First-principles data

Mn2IF3 (C2)
functional: r2SCAN+U
magnetic moment: 0.00 μB per atom